* Si dangling bond (backed by two Ge and one O) with As in place of the Si near the interface of HfO2/SiO2 on Si0.75Ge0.25(001) strained to Si, d = 0.4 Å from interface 4 into Si₀.₇₅Ge₀.₂₅, lower Si₀.₇₅Ge₀.₂₅(001)/SiO₂ interface: HISS (remark: one site in one model; shallow levels aren't counted) stable charge across the gap of Si0.75Ge0.25 0.00 e